DFT results

rev-vdW-DF2 predicts that dissociation of adsorbed TiI₄ into adsorbed TiI₃ and an adsorbed I atom on Al-terminated γ-TiAl(110) (remark: DFT didn't follow the whole path) has a length of the breaking Ti-I bond in the transition state of 2.75 Å, a transition-state imaginary-mode wavenumber with immobile slab atoms, sign dropped of 22 1/cm, a q$_{ads}$(TS), net Bader charge of -0.92 e and a ZPE correction to E$_a$,fwd of -0.01 eV.
rev-vdW-DF2 predicts that the reaction TiI2* + H* → TiI* + HI* on N/Ti-terminated TiN(100) (remark: the saddle is mainly another motion than the bond's breaking) has a length of the breaking Ti-I bond in the transition state of 4.37 Å, a forming I-H bond distance at the TS of 1.66 Å, a transition-state imaginary-mode wavenumber with immobile slab atoms, sign dropped of 361 1/cm, a q$_{ads}$(TS), net Bader charge of 0.30 e and a ZPE correction to E$_a$,fwd of -0.02 eV.